DFT results

At the HSE06 on r²SCAN geometries level, an O atom (bonded to 1 In, 1 Ga and 2 Zn; 3.24 Å from the defect) at interstitial H (charge -1; as H on metal; nearest metals Zn at 1.6 Å, In at 1.9 Å, Zn at 2.6 Å, Ga at 3.0 Å and In at 3.3 Å) in amorphous InGaZnO4 (remark: such values missed their lab check; a learned potential made the glass; usually not the lowest form at this charge) shows a ¹⁷O quadrupole coupling C_Q (eQV_zz/h) of -3.63 MHz.